According to r²SCAN+rVV10, a (211)-oriented Cs$_3$In$_5$Cl$_{12}$ surface (Im$\bar{3}$m, No. 229) has a surface energy σ of 0.08 J/m^2.

At the r²SCAN+rVV10 level, a (11$\bar{1}$)-oriented Na$_2$InAlSn$_4$ surface (Cc, No. 9) (remark: may be polar) shows a surface energy σ of 0.69 J/m^2.

At the r²SCAN+rVV10 level, the (30-1) surface of Ag2Bi4WO10 (Pc) shows a surface energy σ of 0.82 J/m^2.

At the DFT (r2SCAN) level, the (010) surface of PbBiO2I (Cmcm) shows a surface energy σ of 0.25 J/m^2.

At the DFT (r2SCAN) level, a (001)-oriented HgGe$_5$Si$_2$SbAs surface (Imm2, No. 44) shows a surface energy σ of 0.11 J/m^2.

According to r²SCAN+rVV10, the (110) surface of LiIn2S4 (Fd-3m) has a surface energy σ of 0.33 J/m^2.

According to r²SCAN+rVV10, a (110)-oriented chalcopyrite magnesium silicon arsenide surface (I$\bar{4}$2d, No. 122) has a surface energy σ of 0.85 J/m^2.

According to DFT (r2SCAN), the (100) surface of Co6NiCuB4 (Pm) has a surface energy σ of 2.76 J/m^2.

At the r²SCAN+U level, the (0001) surface of ScCrTeO6 (P-31c) shows a surface energy σ of 1.24 J/m^2.

At the r²SCAN+rVV10 level, a (102)-oriented tellurium dioxide surface (Pbca, No. 61) shows a surface energy σ of 0.40 J/m^2.

At the r²SCAN+rVV10 level, a (11$\bar{2}$4)-oriented CsKZn$_2$As$_2$ surface (P$\bar{3}$m1, No. 164) shows a surface energy σ of 0.51 J/m^2.

According to DFT (r2SCAN), a (10$\bar{1}$4)-oriented BeHfO$_3$ surface (R$\bar{3}$c, No. 167) has a surface energy σ of 1.34 J/m^2.

At the DFT (r2SCAN) level, the (100) surface of TbNbO4 (I41/amd) shows a surface energy σ of 0.65 J/m^2.

At the r²SCAN+rVV10 level, a (310)-oriented CdZn$_2$Se$_3$ surface (Cmc2$_1$, No. 36) shows a surface energy σ of 0.48 J/m^2.

At the r²SCAN+rVV10 level, a (101)-oriented AgZnPSe$_4$ surface (I$\bar{4}$, No. 82) (remark: may be polar) shows a surface energy σ of 0.38 J/m^2.

According to DFT (r2SCAN), the (01-16) surface of Ba3Mg6Bi5Sb (P-3m1) has a surface energy σ of 0.37 J/m^2.